MnAl2Ga in P63/mmc (spins up-down-up-down) was studied in WC, where its electronic DOS in a window of about ±0.4 eV centered on the Fermi energy equals 0.716 states/eV per atom and its maximum atom-resolved spin moment equals 1.390 μ_B.
Cu2ZnGeS4 in Ama2 (-0.75% biaxial strain in the (100) plane) was studied in AM05, where its electronic DOS in a window of about ±0.4 eV centered on the Fermi energy equals 0.317 states/eV per atom.
Within rSCAN, V4Ru8Ga3Si in Pmmm is found to have an electronic DOS in a window of about ±0.4 eV centered on the Fermi energy of 0.526 states/eV per atom.
As2Ir2O7 in Fd-3m was studied in WC, where its electronic DOS in a window of about ±0.4 eV centered on the Fermi energy equals 0.330 states/eV per atom.
MnFe6Ge6 in P6/mmm (-1% uniaxial strain along [11-20]) was studied in PBEsol, where its electronic DOS in a window of about ±0.4 eV centered on the Fermi energy equals 0.874 states/eV per atom, its spin polarisation near the Fermi level equals -49.60 %, its maximum atom-resolved spin moment equals 3.571 μ_B, its strain energy equals 0.915 meV/atom and its σ (uniaxial, tension positive) equals -2.293 GPa.
Within PBEsol, TaCu6Al5 in Cmmm (+2.4% biaxial strain in the (001) plane) is found to have an electronic DOS in a window of about ±0.4 eV centered on the Fermi energy of 0.406 states/eV per atom, a strain energy of 2.909 meV/atom and a direction-averaged in-plane stress σip (positive for tension) of 1.401 GPa.
Within r2SCAN+rVV10, Ta6W5Al in Immm is found to have an electronic DOS in a window of about ±0.4 eV centered on the Fermi energy of 0.655 states/eV per atom.
NiRuAl3 in Cmmm was studied in vdW-DF, where its electronic DOS in a window of about ±0.4 eV centered on the Fermi energy equals 0.451 states/eV per atom.
Within rVV10, MnH2 in I4/mmm (at 5 GPa) (remark: not the ground state) is found to have an electronic DOS in a window of about ±0.4 eV centered on the Fermi energy of 0.683 states/eV per atom, a maximum atom-resolved spin moment of 1.951 μ_B, a magnetocrystalline anisotropy energy E_MCA (positive favors an easy axis) of -0.238 meV/atom, a uniaxial magnetocrystalline anisotropy constant Ku (positive for easy axis) of -6.493 MJ/m³ and a μ_orb of the most magnetic element of 0.018 μ_B.
CoNi2Cu3Al6 in Pm was studied in r2SCAN+rVV10, where its electronic DOS in a window of about ±0.4 eV centered on the Fermi energy equals 0.267 states/eV per atom, its spin polarisation near the Fermi level equals -2.63 % and its maximum atom-resolved spin moment equals 0.793 μ_B.
TaSn2PtS8 in P3m1 was studied in rev-vdW-DF2, where its electronic DOS in a window of about ±0.4 eV centered on the Fermi energy equals 0.190 states/eV per atom.
Within PBEsol, HfZrTa4Mo2C6 in Pm (+0.75% biaxial strain in the (010) plane) is found to have an electronic DOS in a window of about ±0.4 eV centered on the Fermi energy of 0.327 states/eV per atom, a strain energy of 2.326 meV/atom and a direction-averaged in-plane stress σip (positive for tension) of 4.128 GPa.
Within r²SCAN, TaMoRu2Ni2Si6 in Cm is found to have an electronic DOS in a window of about ±0.4 eV centered on the Fermi energy of 0.384 states/eV per atom.
Within PBEsol, SnPbSi4CGe5 in R3 is found to have an electronic DOS in a window of about ±0.4 eV centered on the Fermi energy of 0.221 states/eV per atom.
Within r²SCAN, SrCaIrAuIn4 in P1 (+2% biaxial strain in the (001) plane, other dimensions held) is found to have an electronic DOS in a window of about ±0.4 eV centered on the Fermi energy of 0.447 states/eV per atom, a strain energy of 8.079 meV/atom and a direction-averaged in-plane stress σip (positive for tension) of 2.567 GPa.
Within PBEsol, Hf2IrPtCu2Al2 in Fmm2 is found to have an electronic DOS in a window of about ±0.4 eV centered on the Fermi energy of 0.479 states/eV per atom and a ΔE relative to the P-4m2 configuration of 83.48 meV/atom.
Within PBEsol, VFeCu4 in Cmmm (remark: doubtful) is found to have an electronic DOS in a window of about ±0.4 eV centered on the Fermi energy of 0.666 states/eV per atom, an arithmetic mean of the Voigt and Reuss shear moduli of 72.89 GPa, a modulus of elasticity (Hill average) of 190.9 GPa, a highest zone-center phonon frequency of the computed cell of 286.5 1/cm, a maximum atom-resolved spin moment of 1.357 μ_B and a Poisson's ratio (Voigt–Reuss–Hill average) of 0.310.
Within rVV10, HfZr2S2Te3Se in P1 is found to have an electronic DOS in a window of about ±0.4 eV centered on the Fermi energy of 0.251 states/eV per atom and an energy relative to the Cm ordering with 44% unlike pairs of -5.221 meV/atom.
HfMoSi in Pnma was studied in HLE17, where its electronic DOS in a window of about ±0.4 eV centered on the Fermi energy equals 0.472 states/eV per atom.
Within PBEsol, TiAu4Zn3 in Cmmm is found to have an electronic DOS in a window of about ±0.4 eV centered on the Fermi energy of 0.494 states/eV per atom and a ΔE relative to the P4/mmm configuration of 3.931 meV/atom.
Within mBEEF, Sr3Ta2TiO9 in P-3m1 (-1.6% uniaxial strain along [11-20]) is found to have an electronic DOS in a window of about ±0.4 eV centered on the Fermi energy of 0.230 states/eV per atom, a strain energy of 2.657 meV/atom and a σ (uniaxial, tension positive) of -3.908 GPa.
Within r²SCAN, SrCuTeO6 in P-31c (remark: doubtful: the cells may be in different spin or electronic states, so their differences needn't come from the stated change) is found to have an electronic DOS in a window of about ±0.4 eV centered on the Fermi energy of 0.490 states/eV per atom and a ΔE relative to the P312 configuration of 13.15 meV/atom.
Within PBEsol, Ti3VO8 in Immm is found to have an electronic DOS in a window of about ±0.4 eV centered on the Fermi energy of 0.307 states/eV per atom, a spin polarisation near the Fermi level of 79.01 % and a maximum atom-resolved spin moment of 0.715 μ_B.
Ca2HfBiO6 in P21/c was studied in mBEEF, where its electronic DOS in a window of about ±0.4 eV centered on the Fermi energy equals 0.218 states/eV per atom.
Within r²SCAN, Cu2ZnPbTe4 in Aem2 is found to have an electronic DOS in a window of about ±0.4 eV centered on the Fermi energy of 0.449 states/eV per atom.
Within HSE06, Si5S6 in C2/m is found to have an electronic DOS in a window of about ±0.4 eV centered on the Fermi energy of 0.236 states/eV per atom.
Within PBEsol, Cu2TlBSe4 in Ama2 is found to have an electronic DOS in a window of about ±0.4 eV centered on the Fermi energy of 0.237 states/eV per atom.
InSnCu2 in P-3m1 (P-3m1 order with 25% unlike pairs) was studied in PBEsol, where its electronic DOS in a window of about ±0.4 eV centered on the Fermi energy equals 0.356 states/eV per atom and its energy relative to the P-3m1 ordering with 50% unlike pairs equals 5.040 meV/atom.
Y6Cu4AgAu in I4/mmm was studied in GAM, where its electronic DOS in a window of about ±0.4 eV centered on the Fermi energy equals 0.939 states/eV per atom.
VCoSi in Pnma was studied in vdW-DF-cx, where its electronic DOS in a window of about ±0.4 eV centered on the Fermi energy equals 0.734 states/eV per atom.
Within vdW-DF3-opt2, Hf2Ti2SSe7 in P3m1 is found to have an electronic DOS in a window of about ±0.4 eV centered on the Fermi energy of 0.283 states/eV per atom.
ScTiTa2O8 in P2 (on the lattice of LuScTa2O8) was studied in PBEsol, where its electronic DOS in a window of about ±0.4 eV centered on the Fermi energy equals 0.351 states/eV per atom, its spin polarisation near the Fermi level equals 77.59 % and its maximum atom-resolved spin moment equals 0.741 μ_B.